First-principles data

Q: What does LDA on r2SCAN+rVV10 geometries give for a Wulff-shaped particle of brookite (Pbca) TiO2 (with water at a chemical potential of -1.0 eV from a free molecule's energy at 0 K, from bulk and surface energies alone) (remark: the same calculation in r2SCAN+rVV10 missed its lab check; probably wrong, as the bulk phases come out in the wrong order)?
A: The equivalent sphere diameter above which it is more stable than the rutile (P42/mnm) phase (at that phase's density) is 13 nm.